Calculated properties

Within PBEsol ΔSCF on r2SCAN+rVV10 geometries, a surface Zr atom (bonded to 5 O, and to C of the adsorbate; 0.9 Å below the adsorbate-free surface's top heavy atom) beside the adsorbed product of the step ZnEt* → Zn* + Et* (earlier: ZnEt2 dissociates at its bond to Et) on pristine (-111) facet of m-ZrO2 (adsorbed at a surface density of 0.75 × 10¹⁴ per cm²) (remark: its lab check passed, but had no case like this; its calibration, in a metal, may not carry over; the product may have lower forms; less sure for a transition metal in a compound) is found to have a binding energy Eb of the zirconium 3d5/2 level with respect to the vacuum level of the surface without adsorbates (calibrated to one measured line) of 186.35 eV.